Compound & Symmetry & Case & Theory & Remark & Surface energy γ [J m⁻²] \\
\hline
NaGaAs(001) & No. 12 & film thickness 14.2 Å & HISS & doubtful: it includes the strain energy of another functional's geometry & 0.23 \\